First-principles data

Crystal; Symmetry; Case; Method; Calculated energy separation between the highest filled and lowest empty states [eV]
Al2In4NP5; Pm; substitutional germanium impurity at the phosphorus site (site 4 of 5), 1 in every 10 substituted; HSE06; 0.000
Hg2ZnSeTe2; P3m1; neutral Se-on-Hg antisite (next to 4 Te), 24-atom cell; r²SCAN; 0.088